First-principles data

Within r²SCAN+rVV10, R-3m Ba3P2O8(0001) on P-3m1 CaMg2N2(0001) is found to have an ideal work of separation of 0.448 J/m^2, a d_min (film–substrate) of 2.12 Å and an interfacial dipole energy of -2.32 eV.